[r2SCAN] Al3BC (space group P63cm), (10-10) surface: γ_surf = 1.97 J m-2
[LDA] CoPdSn2Te2 (space group P21/c): bulk elastic modulus = 104 GPa
[r2SCAN] TaMo7N12 (space group Cm): density = 7.70 g/cc, energy above the convex hull of competing phases = 9 meV/atom, cohesive energy of the solid = 5.85 eV atom⁻¹, Fermi-level density of states = 0.13 per eV per atom
[r2SCAN] Cu2La2O7Sr (space group I4mm): total magnetic moment per atom = 0.00 μB per atom